Computed values

At the r2SCAN+rVV10 level, a (100)-oriented surface of calcium iron cobalt carbide CaFeCoC2 (I-4m2, tetragonal) (film thickness 8.5 Å) (remark: doubtful: it includes the strain energy of another functional's geometry) shows a surface energy of 2.41 J/m2.

According to N12, a (110)-oriented surface of HfPd2Ag intermetallic (P4/mmm, tetragonal) (film thickness 9.6 Å) (remark: doubtful: it includes the strain energy of another functional's geometry) has a surface energy of 1.48 J/m2.

According to rMS-RPBEl, the (11-20) surface of SrAuAg (P-6m2) (4.7 Å film) (remark: doubtful: it includes the strain energy of another functional's geometry) has a surface energy of 0.72 J/m2.

At the r2SCAN+D4 level, pyrite sodium hyperoxide (001) (film thickness 10.9 Å) (remark: doubtful: it includes the strain energy of another functional's geometry) shows a surface energy of -0.19 J/m2.